DFT results

| Compound | Case | Functional | Shortest adsorbate–surface H–W distance (H of the adsorbate, W of the surface) [Å] | Precursor Ru height relative to the top of the undisturbed layer (highest heavy atom) [Å] | Bader net charge of the adsorbate [e] |
|---|---|---|---|---|---|
| bare W(110) | bis(ethylcyclopentadienyl)ruthenium adsorbed on a full inhibitor layer of butanal (bound by butanal → C4H7O* + ½ H2; 4.0 per nm²), less one molecule per cell,, 1.48 nm² cell | r²SCAN+rVV10 | 2.86 | 0.8 | 0.01 |